First-principles data

According to DFT (r2SCAN), orthorhombic Ga6MoTi in Cmmm has a net magnetization of 0.00 μ_B/atom.
At the r²SCAN+U level, monoclinic BaVP2O8 in C2/m shows a compression modulus of 69 GPa.
According to DFT (r2SCAN), the (001) surface of ZnGaAl2SiN5 in P21 has a surface energy of 2.09 J/m^2.
At the r²SCAN+rVV10 level, trigonal Cu2HfAs2 in P-3m1 shows a computed bandgap of 0.00 eV.